formula & symmetry & system & functional & remark & result \\
\hline
PdPtNi2Te8 & C2/m & - & rVV10 & - & formation energy -0.24 eV per atom \\
Ta6NiPt3 & Amm2 & - & PET-OMat-S (machine-learned potential) & - & transverse speed of sound in a polycrystal 1.997 km/s; elastic Debye temperature 261.1 K \\
V4GaGeC2 & P-6m2 & - & PBEsol & - & lowest optical phonon at the zone centre (negative if imaginary) 105.0 cm⁻¹; resistivity from phonons at 300 K (in the basal plane) 14.56 μΩ cm; resistivity from phonons at 300 K (along c) 46.91 μΩ cm; electron-phonon coupling constant λ 0.253; electrons' mean free path at 300 K 7.346 nm \\
AgCu8 & I4/mmm & biaxially strained by +2.4% in the (001) plane & HSE06 & - & theoretical band gap 0.00 eV \\
YAuAg & Cmcm & - & r²SCAN & - & electron-phonon coupling constant λ 0.382; electrons' mean free path at 300 K 7.690 nm \\
BeZn2S3 & Imm2 & - & BLYP+U & - & volume 19.1 Å³ per atom \\
TaMoAuPt & Pmmm & on the lattice of TaMoRhPt & HSE06 & without LO-TO splitting & highest zone-center phonon 229 cm⁻¹ \\
NaInHfF6 & P312 & - & PET-MAD-S 1.6 (machine-learned potential) & - & formation energy -3.34 eV per atom \\
HfTiZnIn & P4mm & - & PET-OMAD-S (machine-learned potential) & - & bulk modulus 108 GPa \\
Ti4Pt4In2BiSb & I-4 & ε_[110] = +4.5%, uniaxial & PBEsol & doubtful & static dielectric constant 29.1 \\
AlPO4 & Cmcm & - & v2-sregTM & - & theoretical smallest direct gap 5.647 eV \\
AuAs & Cmcm & - & SOGGA & - & volume 20.8 Å³ per atom \\
ordered Si0.5Ge0.5 & P-3m1 & biaxially strained by -0.75% in the (0001) plane & GFN1-xTB (tight binding) & - & energy relative to the unstrained cell 1.441 meV/atom; mean in-plane stress, positive in tension -1.330 GPa \\
CaAlIn5 & P4/mmm & - & rSCAN & - & density of states within about 0.2 eV of the Fermi level 0.339 states/eV per atom \\
ordered Hg0.8Zn0.2Se0.4Te0.6 & R3m & - & LDA & doubtful: it includes the strain energy of another functional's geometry & formation energy -0.17 eV per atom \\
CsMgSbBr6 & P312 & at 3 GPa & HISS & - & volume 33.1 Å³ per atom \\
Sr9Te2Se & C2/m & - & AM05 & - & density of states within about 0.4 eV of the Fermi level 0.967 states/eV per atom \\
Ba2IrZnO6 & Fm-3m & - & r²SCAN & not the ground state; without LO-TO splitting & highest zone-center phonon 733 cm⁻¹ \\
Sc3RhIn3Si2 & P-62m & - & BEEF-vdW & doubtful & density of states within about 0.2 eV of the Fermi level 0.371 states/eV per atom \\
PbLaKSeTe2 & Cmcm & - & PBEsol & without LO-TO splitting & highest zone-center phonon 142 cm⁻¹ \\
NbCo2Cu & Fm-3m & -1.5% biaxial strain in the (001) plane & LDA & - & volume 11.7 Å³ per atom \\
Hf2Zr4B3C & C2 & - & PBEsol & doubtful: it relaxed to a cell whose proportions differ from the given one's by over 8% & volume 16.1 Å³ per atom \\
LaAg4 & I4/mmm & - & HSE06 & - & density of states within about 0.4 eV of the Fermi level 0.389 states/eV per atom \\
K2HgSnSSe3 & Cm & - & PBEsol & - & electron effective mass 0.18 electron masses \\